Calculated properties

Formula, Symmetry, System, lab value, Method, Remark, Result
C18H10S4, P-1, -, -, HSE06+D3(BJ), -, computed energy gap 1.43 eV
CrGa2O8Te, Cmmm, -, -, GGA-PBEsol, -, net magnetic moment μ 0.17 μB/atom
CrS4V2, P-1, -, -, r²SCAN, doubtful, net magnetic moment μ 0.00 μB/atom
cadmium tin phosphide chalcopyrite, -, under biaxial strain of +1% in the (100) plane, "unstrained CdSnP2 (chalcopyrite, I-42d): band gap = 1.17 eV", B3PW91, -, computed direct band gap 1.440 eV
B3BaCa3LiN6, R-3m, -, -, PET-MAD-S 1.6 (machine-learned potential), -, K_0 84 GPa
Al4CoCu2, C2/m, under biaxial strain of +2% in the (001) plane, -, MACE-MPA-0 (machine-learned potential), -, volume 13.6 A^3/atom
wolframite-type manganese molybdate, -, under biaxial strain of -0.75% in the (001) plane, -, MACE-MPA-0 (machine-learned potential), -, strain energy 0.781 meV/atom; average in-plane stress (σ_xx + σ_yy)/2 (tensile > 0) -1.390 GPa
Al2Ni8P, Immm, -, -, DFT-LDA, -, computed energy gap 0.00 eV
CoY2Zn2, Immm, pressure: 15 GPa, -, MS1, -, DOS within ~0.2 eV of E_F 0.574 states/eV per atom
CuRh8, I4/mmm, pressure: 12 GPa, -, r²SCAN, -, DOS within ~0.2 eV of E_F 1.543 states/eV per atom
C3H3P7S3, P-1, -, -, rVV10, -, lowest ω_opt(Γ) (< 0 if imaginary) 42.74 cm⁻¹
Hf3PtSb2Zr3, P-62m, under biaxial strain of -1% in the (11-20) plane, -, GGA-PBEsol, -, volume 20.8 A^3/atom
S3SeVZr, Pm, under uniaxial strain of +0.75% in the [010] direction, -, HSE, -, net magnetic moment μ 0.17 μB/atom
Pt2Se5Te3W2, P3m1, -, -, HSE, -, DOS within ~0.4 eV of E_F 0.247 states/eV per atom
AlCo8Ga4Mn3, Pm-3m, -, -, WC, -, DOS within ~0.4 eV of E_F 0.687 states/eV per atom; spin polarisation in the vicinity of the Fermi level 55.35 %; largest local spin magnetic moment μ_spin 2.634 μB
beta-acetonitrile (C2H3N), Cmc21, at 2 GPa, -, PBEsol+D3, -, effective mass of electrons 1.15 m0